Simulation summary

We ran DFT-LDA on CuIr2Mg3(100) surface [Cmmm] (t_film = 4.3 Å) and found that its WF is 3.1 eV. When Sc5CN4(110) surface [I4/m] (t_film = 10.1 Å) is calculated with r²SCAN, the WF is 3.7 eV. We ran GGA-PBEsol on a two-dimensional structure of CrTa2S6 [C2/m] (2L) and found that its WF is 5.4 eV. When Zr6C3O2(110) surface [C2/m] (t_film = 4.7 Å) is calculated with r²SCAN, the WF is 3.3 eV. When CrW(001) surface [P4/nmm] (t_film = 12.0 Å) is calculated with MS-PBEl, the WF is 4.2 eV. When Pd2Pt8Rh(100) surface [C2/m] (t_film = 6.8 Å) is calculated with GGA-PBEsol, the WF is 5.1 eV. We ran SCAN+rVV10 on a two-dimensional structure of TaHf2S4Se2 [C2/m] (4L) and found that its WF is 5.3 eV. When a film, in (001) orientation, of TaHfSi (film thickness ~7 Å, plane indexed on the ordered lattice, Zr replacing the outermost Hf atoms) is calculated with TM, the WF is 3.1 eV. When the (100) surface of MgAg3ZnGa [P21/m] (14.8 Å film) is calculated with r2SCAN-L, the WF is 4.1 eV. When a sheet of Zr2Sn3S3Se7 [Cm] (1 layer) is calculated with rVV10 (remark: doubtful), the WF is 6.1 eV. We ran HSE on AgPd3Te(010) surface [P21/m] (t_film = 9.4 Å) and found that its WF is 4.6 eV. We ran HSE on the (10-10) surface of Mg3La3Ir2Au [P-62m] (6.5 Å film) and found that its WF is 2.7 eV. We ran HSE on ZnPdRhY(110) surface [F-43m] (t_film = 6.8 Å) and found that its WF is 3.5 eV. We ran GGA-PBEsol on RuCeSi3(100) surface [I4mm] (t_film = 10.4 Å) and found that its WF is 4.1 eV. We ran optB88-vdW on IrY2Si(010) surface [Amm2] (t_film = 10.3 Å) and found that its WF is 3.2 eV. We ran GGA-PBEsol on Sn3Pd2Y3(10-10) surface [P-62m] (t_film = 6.5 Å) and found that its WF is 3.7 eV. When a film, in (110) orientation, of AlCuCoIr (approximately 8 Å thick, with Ga on the outermost Al sites) is calculated with r²SCAN, the WF is 4.9 eV. We ran HSE on SnZr2(10-10) surface [P63/mmc] (t_film = 8.7 Å) and found that its WF is 4.0 eV. When Pt4Ru5(001) surface [I4/mmm] (t_film = 5.7 Å) is calculated with r²SCAN, the WF is 5.1 eV. We ran r²SCAN on a neutral Fe vacancy in a sheet of Pd2FeO6 (simulation box of 36 atoms) and found that its WF is 7.5 eV. We ran HSE on a film, in (110) orientation, of Zn4ScLa5 (approximately 8 Å thick, with Cu on the outermost Zn sites) and found that its WF is 2.7 eV. When GaIrYLa(010) surface [Amm2] (t_film = 6.2 Å) is calculated with r2SCAN+SOC, the WF is 3.1 eV. We ran HISS on Au3Pd4Sc(100) surface [I4/mmm] (t_film = 10.2 Å) and found that its WF is 4.7 eV. We ran HISS on Ir6MnTi5(001) surface [P2/m] (t_film = 19.8 Å) (remark: not the ground state) and found that its WF is 4.7 eV.